Calculated properties

formula & space group & theory & energy of the highest-frequency phonon mode [meV] \\
\hline
intermetallic SrBi₃ & Pm3̄m & r²SCAN & 14 \\